scalar-relativistic PBE0 run on isolated neutral Pt–Au diatomic system, lowest electronic state found, relative to the separate atoms (remark: not checked against measurements; lacks spin-orbit coupling, which matters here) finished: interaction energy (1.2 Å apart) = 138.9 eV, interaction energy (1.3 Å apart) = 89.27 eV, interaction energy (1.4 Å apart) = 56.78 eV, interaction energy (1.5 Å apart) = 35.68 eV, interaction energy (1.6 Å apart) = 21.96 eV, interaction energy (1.8 Å apart) = 7.119 eV